adsorbed AlI(N(CH3)2)3 on the aluminum-terminated (110) surface of Al3Ti by rev-vdW-DF2 (remark: this method missed its lab check) => formation energy E_f with respect to solid aluminum and gaseous CH4, NH3, HI and H2 1.17 eV